PBE0-D3(BJ)//ωB97X-D3(BJ) predicts that the gas-phase dissociative electron attachment e⁻ + Pt(CO)2(CNMe) → Pt(CO)(CNMe)⁻ + CO (CNMe: methyl isocyanide) (remark: not checked against measurements) has a thermochemical threshold at 0 K of 0.29 eV.